Computed values

monoclinic hafnium oxide, Ta–Ba defect pair (Ta_Hf–Ba_Hf), total magnetization (μB): 0 for q = +1, 1 for q = 0 by HISS (remark: a lower electronic state was found; one charge is never the lowest (negative U); the carrier changes its orbital on the way; such barriers missed their lab check, and real ones can be far lower) -> electron capture barrier from Marcus theory (initial charge state +1) 0.06 eV
diamond cubic silicon, Sn–Au defect pair (Sn_Si–Au_Si), total magnetization (μB): 2 for q = +1, 1 for q = 0 by HISS (remark: the spin is unsure; the carrier changes its orbital on the way; such barriers missed their lab check, and real ones can be far lower) -> electron capture barrier from Marcus theory (initial charge state +1) 0.96 eV, ΔEb for h⁺ capture (Marcus), initial charge state 0 0.13 eV